Q: What does HSE06 + one-dimensional multiphonon theory give for S on C's site next to a vacancy of C in 4H-SiC (P63mc) (on the hexagonal site of C and the quasi-cubic site of C, net spin 1 μB at charge +3 and 0 μB at charge +2) (remark: the pair isn't bound at some charges; the repulsion is overstated; such values missed their lab check badly, and real capture can be far faster)?
A: The direct multiphonon capture cross-section at 300 K (hole capture at charge +2) is 2.7e-19 cm², the direct multiphonon capture cross-section at 150 K (hole capture at charge +2) is 1.1e-20 cm², the direct multiphonon capture cross-section at 450 K (hole capture at charge +2) is 1.1e-18 cm², the direct multiphonon capture coefficient at 300 K (hole capture at charge +2) is 2.4e-12 cm³/s and the activation energy of the capture cross-section near 300 K (hole capture at charge +2) is 0.10 eV.

Q: What does r2SCAN with half a core hole give for an O atom (neighbours Ga at 1.91 Å (which has 5 O), In at 2.06 Å (6 O), In at 2.18 Å (6 O), In at 2.32 Å (6 O); 2.36 Å from the defect) at an O vacancy (charge +2; the missing O was bonded to 3 In and 1 Zn; nearest metals In at 2.3 Å, In at 2.3 Å, Zn at 2.5 Å, In at 2.5 Å and Ga at 3.4 Å) in amorphous In-Ga-Zn-O (In:Ga:Zn = 3:2:1) (1 eV broadening, energy scale calibrated to ZnO's measured peak) (remark: such values missed their lab check; a learned potential made the glass; includes a lasting rearrangement of the glass)?
A: The onset of the O K-edge absorption (where the cross-section reaches 0.25 Mb) is 532.11 eV, the centroid of the O K-edge absorption (over 528 to 548 eV) is 539.08 eV, the peak energy of the O K-edge absorption (1st of 4 peaks) is 534.1 eV, the peak energy of the O K-edge absorption (2nd of 4 peaks) is 539.2 eV, the peak energy of the O K-edge absorption (3rd of 4 peaks) is 542.9 eV and the peak energy of the O K-edge absorption (4th of 4 peaks) is 546.0 eV.

Q: What does harmonic transition-state theory on RPBE//rev-vdW-DF2 give for the reaction Mo((CH3)3CN)2(N(CH3)2)2* → Mo((CH3)3CN)2(N(CH3)2)* + N(CH3)2* on Si-terminated tetragonal MoSi2(112) precovered with 3.6 I per nm² (1.65 nm² cell) (remark: no saddle was found on the path; may be too fast, as any rise to the separated fragments isn't counted; the reactant is unbound in this method, so this means little)?
A: The log10 of the forward rate constant in s⁻¹ (200 °C) is 1.9, the log10 of the forward rate constant in s⁻¹ (300 °C) is 4.0 and the log10 of the forward rate constant in s⁻¹ (400 °C) is 5.5.

Q: What does PBEsol on r2SCAN geometries give for interstitial Sr in amorphous HfO2 (charge +2, Fermi level at mid-gap, mean over cells' lowest sites) (remark: not checked against measurements; a learned potential made the glass; the glass settled further in some cells)?
A: The solution energy (against bulk Sr) is -3.48 eV and the solution energy (against a free Sr atom) is -5.29 eV.